DFT results

| Compound | Symmetry | Case | Theory | Remark | top zone-centre optical mode [cm-1] |
|---|---|---|---|---|---|
| RbBrF2 | R-3m | (0001)-plane biaxial strain: -0.75% | SevenNet-l3i5 (machine-learned potential) | doubtful: it relaxed to a cell whose proportions differ from the given one's by over 8%; without LO-TO splitting | 364 |